With r2SCAN, we obtain for defect complex of an oxygen vacancy and an added fluorine atom near the a-SiO2/a-InGaZnO4 heterointerface (model 2) (0.5 Å deep in a-InGaZnO4, measured from interface 1) (remark: one site in one model; shallow levels aren't counted) a Fermi-level-independent charge state in the band gap of amorphous InGaZnO4 of 1 e.
With scalar-relativistic r2SCAN, we obtain for an isolated pair of neutral Mg and Tc atoms (lowest electronic state found) a highest occupied molecular orbital (HOMO) energy at r = 1.8 Å of -4.07 eV, a highest occupied molecular orbital (HOMO) energy at r = 2 Å of -3.63 eV, a highest occupied molecular orbital (HOMO) energy at r = 2.2 Å of -3.32 eV and a highest occupied molecular orbital (HOMO) energy at r = 2.4 Å of -3.92 eV.
With r2SCAN-D4//ωB97X-D3(BJ), we obtain for the gas-phase dissociative ionization e⁻ + SnCl3(OtBu) → SnCl3⁺ + OtBu + 2 e⁻ (remark: not checked against measurements) a thermochemical threshold at 0 K of 11.72 eV.
Calculations on F on O's site in amorphous In-Zn oxide (In:Zn = 1:3) (at an O site originally bonded to Zn at 1.95 Å, Zn at 1.98 Å, Zn at 2.01 Å, In at 2.22 Å, Fermi level at the conduction band minimum, against ½F2 and ½O2) with DD-PBE0 (remark: a learned potential made the glass; not checked against measurements; one site in one model) yield an E_f (q = +1) of -0.12 eV.
Calculations on an interstitial Au atom (Au_{i}) in quartz (SiO2) in P3221, #154 (total magnetic moment 1 μB for q = 0 and 0 μB for q = -1, metastable configuration at q = -1) with HISS (remark: one charge is never the lowest (negative U); such values missed their lab check) yield a spectral width of the emission at T = 0 K (e⁻ capture, initial q = 0) of 0.65 eV and a free-to-bound emission linewidth at 0 K (hole capture in charge state -1) of 0.61 eV.
Calculations on Sc on Sn's site in rutile SnO2 in P42/mnm (charge -1) with HSE06 yield a nearest-neighbor Sc–O distance (6 O atoms) of 2.10 Å and a spring constant along the Sc–O axis for each of the 6 nearest O atoms of 3.8 eV/Å².
With RPBE//rev-vdW-DF2, we obtain for the reaction Ru(CH2CHCHCH2)(PhEt)* → Ru(CH2CHCHCH2)* + PhEt* on Ru(10-11) (PhEt: ethylbenzene) (remark: this method puts whole depositions too far uphill) a reaction energy E_rxn, non-interacting separate adsorbates of -0.36 eV.
With PBE0-D3(BJ)//ωB97X-D3(BJ), we obtain for the process e⁻ + Ni(NH2)2 → Ni(NH2) + NH2⁻ (dissociative attachment, gas phase) (remark: not checked against measurements) a thermochemical threshold at 0 K of 2.79 eV.